Calculated properties

(110) LiZrPtGa surface in F-43m, #216, 6.7 Å film; r2SCAN+rVV10; vacuum work function 3.35 eV
Au2Cu3, (001) film, about 15 Å thick, with Li for the outermost Au; DFT-PBEsol; vacuum work function 2.99 eV